First-principles data

crystal & space group & system & method & remark & result \\
\hline
AlMe2Cl adsorbed on GaAs(100)-(2×2), ending in As dimers with one H each & - & coverage 0.78 per nm², intact & r2SCAN+rVV10 & - & adsorbate charge state from Bader charge analysis (net charge, electron gain negative) -0.04 e; adsorbate-induced shift of the vacuum level 0.30 eV \\
α-cristobalite SiO2(101) with 4.9 single silanols per nm² & - & N atom (in C8H21HfN2O2; bonded to 2 C and Hf; one of 2 alike) of the adsorbed product of the step O-Hf(NEtMe)3* + glycol → O-Hf(NEtMe)2(OCH2CH2OH)* + HNEtMe (earlier: Hf(NEtMe)4 binds at O-H and loses NEtMe as HNEtMe), coverage 0.61 per nm² & HSE06 ΔSCF on r2SCAN+rVV10 geometries & not checked against measurements; the product may have lower forms & N 1s binding energy shift vs. N bound to 2 C and Hf in gaseous TEMAH 0.23 eV \\
rhombohedral Sb2Te3 & R-3m & As on Te's site, on the 6c site with 3 Sb neighbours at a mean 3.00 Å, with the pure elements as reservoirs & DFT-HSE06 & an unsure finite-size correction; not checked against measurements & midgap formation energy 0.29 eV; favored charge state for the Fermi level at the gap center -1 e; defect formation energy of the -1 charge state for E_F at the valence band edge 0.51 eV \\
clean W(110) surface & - & reaction [C2H3O2]* + Mo(C6H6)2 → [C2H3O2]Mo(C6H6)* + C6H6 at a full inhibitor layer of acetic acid (bound by AcOH → C2H3O2* + ½ H2; 7.4 per nm²), less one molecule per cell,, 1.48 nm² cell, gas at 10 Pa & transition-state theory on r2SCAN+rVV10 & not checked against measurements; a lower path may exist; from a constrained structure, not a true saddle; the top may be a constrained point on the way into the layer; the true top may be higher; with estimated vibrations & Arrhenius E_a of the reaction from the adsorbed state at 250 °C 2.74 eV; log10 A (s⁻¹), reaction from the adsorbed state, 250 °C 11.9; log10[k(250 °C)/s⁻¹] for the adsorbed precursor state reacting -14.5 \\
RuAl (CsCl prototype) with Al replaced by Si at the Σ5 [001](310) STGB & - & 1.18 solute atoms per nm² & LAK + Landauer transport & the same calculation in r2SCAN missed its lab check on pure metals' clean boundaries; may not be converged & Δγ_GB (specific resistance change from the clean GB) 0.070 fΩ m²; areal resistance 2.64 fΩ m²; R̄ 77.4 %; conductance per area from the Landauer formula 0.2935 ×10¹⁵ S/m² \\
formation of Al(N(CH3)2)* and acac* from Al(N(CH3)2)(acac)* on the Al/Ni-terminated (110) facet of NiAl & - & acac: acetylacetonate & RPBE//rev-vdW-DF2 & this method puts whole depositions too far uphill & reaction energy at infinite separation of the adsorbed species 1.20 eV \\
a-InGaZnO4 at a low density of 4.75 g/cm³ & - & O atom (bonded to 2 In and 1 Zn; 3.55 Å from the defect) at an O vacancy holding two H (charge 0; as two H on metals; the missing O was bonded to 2 In and 1 Zn; nearest metals In at 2.1 Å, In at 2.5 Å, Zn at 2.5 Å, Zn at 2.6 Å and Zn at 3.7 Å) & HSE06 on r2SCAN geometries & such values missed their lab check; a learned potential made the glass & NQCC C_Q for ¹⁷O 5.71 MHz \\
PF3 adsorbed on Ir(111) & - & 1.03 nm² cell & optB88-vdW//rev-vdW-DF2 & - & average adsorption energy per adsorbate at a coverage of 1.0 nm⁻² (negative if bound) -1.95 eV; average adsorption energy per adsorbate at a coverage of 1.9 nm⁻² (negative if bound) -1.96 eV; average adsorption energy per adsorbate at a coverage of 2.9 nm⁻² (negative if bound) -1.98 eV; average adsorption energy per adsorbate at a coverage of 3.9 nm⁻² (negative if bound) -2.02 eV; average adsorption energy per adsorbate at a coverage of 4.8 nm⁻² (negative if bound) -1.79 eV; average adsorption energy per adsorbate at a coverage of 5.8 nm⁻² (negative if bound) -1.58 eV \\
GaAuLi2 & #216 & - & RPBE + Boltzmann transport with electron-phonon scattering & the same calculation in r2SCAN missed its lab check on Hall coefficients for a constant mean free path & ordinary low-field Hall coefficient R_H at 295 K (negative for electrons) 1.17 ×10⁻¹⁰ m³/C; lattice-scattering-limited Hall mobility at 295 K 11 cm²/(V s) \\
an isolated pair of neutral V and Fe atoms & - & lowest electronic state found, spin-unrestricted & scalar-relativistic r2SCAN & - & ⟨S²⟩ at 0.5 Å 0.77; ⟨S²⟩ at 0.6 Å 0.76; ⟨S²⟩ at 0.7 Å 0.76; ⟨S²⟩ at 0.8 Å 0.77; ⟨S²⟩ at 0.9 Å 0.77; ⟨S²⟩ at 1 Å 0.77 \\
amorphous HfO2 with 6.7 OH per nm² & - & reaction O-H* + Hf(NMe2)4 → O-Hf(NMe2)3* + HNMe2 (Hf(NMe2)4 = tetrakis(dimethylamido)hafnium) at a full inhibitor layer of 1,3-dimethylimidazol-2-ylidene (bound by IMe + H* → C5H9N2*; 0.8 per nm²), 1.19 nm² cell & r2SCAN+rVV10 & not checked against measurements; one patch of a glass that a learned potential made & saddle-point energy relative to the isolated reactants -2.05 eV; ΔE‡ shift of the TS level by the inhibitor (inhibited − uninhibited, best site on each) 0.00 eV; energy change of reaction from isolated reactants to adsorbed products -3.38 eV; energy of the separated products relative to the separated reactants -2.26 eV \\
the gas-phase dissociation WCl2⁻ → WCl + Cl⁻ & - & - & ωB97M-V//ωB97X-D3(BJ) & not checked against measurements; a ground state's spin is unsure & E_diss at 0 K 3.12 eV \\